DFT results

When an O atom (bonded to 1 In and 2 Ga; 3.39 Å from the defect) at an O vacancy (charge +2; the missing O was bonded to 2 Ga and 1 Zn; nearest metals Zn at 2.3 Å, Ga at 2.5 Å, Ga at 2.7 Å, In at 3.3 Å and Ga at 3.8 Å) in amorphous InGaZnO4 of low density (5.24 g/cm³) is calculated with HSE06 on r2SCAN geometries (remark: such values missed their lab check; a learned potential made the glass; includes a lasting rearrangement of the glass), the ¹⁷O C_Q is 3.90 MHz.